{"compound": "Zn4CdS4Se", "space_group": "I-4, no. 82", "method": "WC", "remark": "doubtful: it includes the strain energy of another functional's geometry", "energy relative to the composition-weighted average of Cd5S4Se and Zn5S4Se in their I-4 forms [meV atom⁻¹]": 5.379}